Simulation summary

Compound, Space group, System, Functional, Remark, Result
CaPtAuAl₂(100) surface, P4/nmm, 4.3 Å thick, r2SCAN, doubtful, D(E) averaged from about 0.2 eV below to about 0.2 eV above EF 0.471 states/eV per atom
LaCO, C2/m, -, PBEsol, -, cell length a 7.013 Å; b-axis length 3.966 Å; c 7.261 Å
YGaN₂(112̄0) surface, P3m1, 5.3 Å thick, HSE06, -, average nearest-neighbour interatomic distance 1.969 Å; film thickness measured between the outermost atomic centers 3.790 Å; minimum atomic pair distance r_min 1.852 Å
MgYPd₂, P4/mmm, "neutral Y monovacancy, 32 atoms per supercell, pure elements as reference", SCAN, doubtful: it includes the strain energy of another functional's geometry, E_f 2.70 eV
BiSeBr, -, "neutral Bi monovacancy in a sheet, 36-atom host supercell", HSE12s, doubtful, electron affinity 6.32 eV
NbO, -, "(110)-oriented film, thickness ≈ 10 Å, W substituted for the outermost Nb", vdW-DF2, -, D(E) averaged from about 0.2 eV below to about 0.2 eV above EF 0.649 states/eV per atom
Sr₂Cu₃Al₆, P31m, "neutral Al antisite on the Cu site, 33 atoms per supercell, pure elements as reference", SevenNet-l3i5 (machine-learned potential), -, E_f 0.17 eV
Nb₅Mo₄Al, P4/mmm, -, PET-OMat-S (machine-learned potential), -, lowest ω_opt(Γ) (< 0 if imaginary) 48.10 cm-1
KTaN₂, I4̄2d, "neutral Ta monovacancy, 32 atoms per supercell, pure elements as reference", r2SCAN, -, E_f 14.10 eV
Nb2Ru, I4/mmm, -, MACE-MPA-0 (machine-learned potential), -, atomic volume 16.6 Å³/atom
In3Ga2PSb4, R3m, "Bi substituting for Sb (site 2 of 4), 1 in 16", PBEsol, -, ΔE_sub 0.32 eV
ordered Ge₀.₁₂₅Si₀.₈₇₅, Pmn2₁, "neutral Si self-interstitial, 32-site supercell, μ_Si at the Si-rich limit", r2SCAN, -, E_f 4.13 eV
Co₂NiCu(112̄0) surface, R3m, 7.4 Å thick, PBEsol, -, specific surface energy 2.61 J m-2
ordered InTe₀.₅Se₀.₅, P6̄m2, "Ga substituting for In (next to 1 In and 3 Te), 1 out of 16", r2SCAN+D3(BJ), -, cell length a 4.159 Å; c 17.26 Å; average nearest-neighbor distance at the 4-coordinate dopant site 2.654 Å; relative change in volume per atom -1.024 %
BeZn₃SeTe₃(010) surface, Cm, 4.1 Å thick, vdW-DF3-opt1, -, electron affinity 3.10 eV
Nb₂PtGa₃, P6₃/mmc, -, r2SCAN, -, D(E) averaged from about 0.4 eV below to about 0.4 eV above EF 0.362 states/eV per atom